Task: estimate the rev-vdW-DF2 result for Mo((CH3)3CN)2Cl2 adsorbed on Mo(110) precovered with 14.3 Al per nm² (1.75 nm² cell) (remark: an adsorbed state may be short-lived; it may split as it lands).
Answer: shortest bond from adsorbate Mo to surface Al 2.49 Å, shortest bond from adsorbate N to surface Al 1.96 Å, shortest bond from adsorbate Cl to surface Al 2.33 Å, longest C-C bond length within the adsorbate 1.54 Å, longest Mo-N bond length within the adsorbate 2.13 Å and longest C-N bond length within the adsorbate 1.53 Å